Crystal, Theory, Electron drift velocity at breakdown [10⁷ cm/s]
AlGaAs₂ layer with thickness d = 0.5 µm and doping N = 5·10¹⁶ cm⁻³, PBE phonon scattering with HSE06-matched bands in an energy-diffusion equation, 0.581
14-µm-thick zinc-blende BP drift layer with a doping concentration of 2×10¹⁵ cm⁻³, "PBE electron-phonon scattering with PBE bands corrected to HSE06, in an energy-diffusion equation", 1.34
AlAs with a thickness of 1.04 µm and a doping concentration of 5 × 10¹⁵ cm⁻³, PBE phonon scattering with HSE06-matched bands in an energy-diffusion equation, 0.658